Calculated properties

r²SCAN, for the best-conducting or the mean polarisation gives WBeB (P-6m2) a photon energy at which the interband ε2 reaches 1 for the best-conducting or the mean polarization of 0.60 eV.
r²SCAN+rVV10, for the best-conducting or the mean polarisation predicts that Sr2AgO3 (Immm, #71) has a photon energy at which the interband ε2 reaches 1 for the best-conducting or the mean polarization of 2.97 eV and a lowest plasmon energy for the most conductive or the average polarisation of 2.20 eV.
r²SCAN, for the best-conducting or the mean polarisation gives Ba2PbSbO6 (Fm-3m, #225) a photon energy at which the interband ε2 reaches 1 for the best-conducting or the mean polarization of 2.69 eV and a lowest plasmon energy for the most conductive or the average polarisation of 1.34 eV.
PBEsol, for the best-conducting or the mean polarisation gives SrAs (P-6m2, #187) (wavelength: 633, thickness: 10) a photon energy at which the interband ε2 reaches 1 for the best-conducting or the mean polarization of 1.26 eV.
r²SCAN+rVV10, for the best-conducting or the mean polarisation predicts that Ti2Si2N5 (P-3m1, #164) has a photon energy at which the interband ε2 reaches 1 for the best-conducting or the mean polarization of 1.06 eV and a lowest plasmon energy for the most conductive or the average polarisation of 1.26 eV.
r²SCAN+rVV10, for the best-conducting or the mean polarisation predicts that K2IrSe6 (R-3, #148) has a photon energy at which the interband ε2 reaches 1 for the best-conducting or the mean polarization of 0.31 eV.
r²SCAN+rVV10, for the best-conducting or the mean polarisation gives KTh2Se6 (Immm) a photon energy at which the interband ε2 reaches 1 for the best-conducting or the mean polarization of 1.48 eV.
r²SCAN+rVV10, for the best-conducting or the mean polarisation gives WOClF (Immm, #71) a photon energy at which the interband ε2 reaches 1 for the best-conducting or the mean polarization of 4.16 eV and a lowest plasmon energy for the most conductive or the average polarisation of 3.00 eV.
r²SCAN+rVV10, for the best-conducting or the mean polarisation gives Lu2PBr2 (P-3m1, #164) a photon energy at which the interband ε2 reaches 1 for the best-conducting or the mean polarization of 2.64 eV and a lowest plasmon energy for the most conductive or the average polarisation of 1.79 eV.
r²SCAN, for the best-conducting or the mean polarisation gives LiTlSb (F-43m, #216) a photon energy at which the interband ε2 reaches 1 for the best-conducting or the mean polarization of 0.31 eV and a lowest plasmon energy for the most conductive or the average polarisation of 11.88 eV.
r²SCAN, for the best-conducting or the mean polarisation predicts that KPt2B2 (Cmcm, #63) has a photon energy at which the interband ε2 reaches 1 for the best-conducting or the mean polarization of 2.68 eV and a lowest plasmon energy for the most conductive or the average polarisation of 1.44 eV.
r²SCAN+rVV10, for the best-conducting or the mean polarisation gives D022 NbPd3 a photon energy at which the interband ε2 reaches 1 for the best-conducting or the mean polarization of 0.32 eV and a lowest plasmon energy for the most conductive or the average polarisation of 9.14 eV.
r²SCAN+rVV10, for the best-conducting or the mean polarisation predicts that YHCl (R-3m, #166) has a photon energy at which the interband ε2 reaches 1 for the best-conducting or the mean polarization of 0.35 eV and a lowest plasmon energy for the most conductive or the average polarisation of 3.61 eV.
r²SCAN+rVV10, for the best-conducting or the mean polarisation gives KTh2Se4S2 (Immm, #71) a photon energy at which the interband ε2 reaches 1 for the best-conducting or the mean polarization of 1.76 eV and a lowest plasmon energy for the most conductive or the average polarisation of 15.45 eV.
r²SCAN+rVV10, for the best-conducting or the mean polarisation gives ScZrTe4I (Pmm2) a photon energy at which the interband ε2 reaches 1 for the best-conducting or the mean polarization of 0.53 eV.
r²SCAN+rVV10, for the best-conducting or the mean polarisation predicts that KScBrCl2 (Cmcm, #63) has a photon energy at which the interband ε2 reaches 1 for the best-conducting or the mean polarization of 0.40 eV and a lowest plasmon energy for the most conductive or the average polarisation of 1.97 eV.
r²SCAN, for the best-conducting or the mean polarisation gives BaAlSn (P-6m2, #187) a photon energy at which the interband ε2 reaches 1 for the best-conducting or the mean polarization of 0.46 eV.
r²SCAN+rVV10, for the best-conducting or the mean polarisation predicts that BaZnI (P-3m1, #164) has a photon energy at which the interband ε2 reaches 1 for the best-conducting or the mean polarization of 0.80 eV and a lowest plasmon energy for the most conductive or the average polarisation of 2.37 eV.
r²SCAN+rVV10, for the best-conducting or the mean polarisation gives Tl2Nb3S6 (R32, #155) a photon energy at which the interband ε2 reaches 1 for the best-conducting or the mean polarization of 0.51 eV and a lowest plasmon energy for the most conductive or the average polarisation of 0.70 eV.
r²SCAN+rVV10, for the best-conducting or the mean polarisation predicts that YBr2 (I4/mmm) has a photon energy at which the interband ε2 reaches 1 for the best-conducting or the mean polarization of 0.88 eV and a lowest plasmon energy for the most conductive or the average polarisation of 2.37 eV.
r²SCAN+rVV10, for the best-conducting or the mean polarisation predicts that AgBaO2 (P4/mmm, #123) has a photon energy at which the interband ε2 reaches 1 for the best-conducting or the mean polarization of 1.51 eV and a lowest plasmon energy for the most conductive or the average polarisation of 2.36 eV.
r²SCAN, for the best-conducting or the mean polarisation gives Ca2PdAs (Fm-3m, #225) a photon energy at which the interband ε2 reaches 1 for the best-conducting or the mean polarization of 0.67 eV and a lowest plasmon energy for the most conductive or the average polarisation of 10.81 eV.
r²SCAN+rVV10, for the best-conducting or the mean polarisation predicts that Li2YS2 (P63/mmc, #194) has a photon energy at which the interband ε2 reaches 1 for the best-conducting or the mean polarization of 1.32 eV.
r²SCAN, for the best-conducting or the mean polarisation predicts that CaYSe2 (R-3m) has a photon energy at which the interband ε2 reaches 1 for the best-conducting or the mean polarization of 0.97 eV and a lowest plasmon energy for the most conductive or the average polarisation of 1.99 eV.